Within r²SCAN, the neutral point defect Va_O in H₂Cu₃O₂F₄ (P2₁/c) (44-site supercell) (remark: not the ground state; doubtful: the result may have an error that comes from the set-up or the analysis) is found to have a mean outward displacement of first-shell atoms from the defect site of 0.621 Å.

Within GGA-PBEsol, a neutral Te vacancy in USbTe (P4/nmm) (24-atom cell) is found to have a mean outward displacement of first-shell atoms from the defect site of 0.022 Å and a maximum atomic displacement in the host lattice of 0.041 Å.

Within r²SCAN, the neutral point defect Va_Cu in AuCu₂Zn (P4/mmm) (32-site supercell) is found to have a mean outward displacement of first-shell atoms from the defect site of -0.021 Å and a maximum atomic displacement in the host lattice of 0.056 Å.

Within rVV10, the neutral point defect Ta_Mo in TiMo₂TaS₈ (P-6m2) (36-site supercell) is found to have a mean outward displacement of first-shell atoms from the defect site of 0.029 Å and a maximum atomic displacement in the host lattice of 0.032 Å.

The neutral point defect Va_Nb (site 4 of 6) in Nb₁₄WRh (Cmmm) (32-site supercell) was studied in r²SCAN, where its mean outward displacement of first-shell atoms from the defect site equals -0.022 Å and its maximum atomic displacement in the host lattice equals 0.061 Å.

Within r²SCAN+D3(BJ), a neutral Te vacancy in HgTeSe2 (C2/m) (36-atom cell) is found to have a mean outward displacement of first-shell atoms from the defect site of -0.102 Å and a maximum atomic displacement in the host lattice of 0.313 Å.

The neutral point defect Ta_Ni in TaNi₃ (P6₃/mmc) (24-site supercell) was studied in r²SCAN, where its mean outward displacement of first-shell atoms from the defect site equals 0.062 Å and its maximum atomic displacement in the host lattice equals 0.173 Å.

Within r²SCAN, the neutral point defect Va_Y (next to 2 As, 1 Au and 3 Se) in Y₄AuAsSe₂ (P2/m) (32-site supercell) is found to have a mean outward displacement of first-shell atoms from the defect site of 0.010 Å and a maximum atomic displacement in the host lattice of 0.128 Å.

Within r²SCAN, the neutral point defect Va_Ga in Ga₂Al (P4/mmm) (54-site supercell) is found to have a mean outward displacement of first-shell atoms from the defect site of -0.069 Å and a maximum atomic displacement in the host lattice of 0.170 Å.

Within r²SCAN, the neutral point defect Va_Cd (site 2 of 4) in Cd₄Hg₂Se₅Te (Cm) (36-site supercell) is found to have a mean outward displacement of first-shell atoms from the defect site of -0.171 Å and a maximum atomic displacement in the host lattice of 0.257 Å.

Within r²SCAN, the neutral point defect Pt_Si in CaPt₂ZnSi (P4/nmm) (30-site supercell) is found to have a mean outward displacement of first-shell atoms from the defect site of 0.163 Å and a maximum atomic displacement in the host lattice of 0.565 Å.

The neutral point defect Va_Te (site 2 of 6) in Cd₅HgTe₆ (P1) (24-site supercell) was studied in HSE, where its mean outward displacement of first-shell atoms from the defect site equals -0.194 Å and its maximum atomic displacement in the host lattice equals 2.294 Å.